Simulation summary

Task: estimate the PET-OMAD-S (machine-learned potential) result for MgCd2SeSTe (Cm).
Answer: energy of mixing from MgCd2S2Te and MgCd2Se2Te in the Imm2 structure 0.986 meV/atom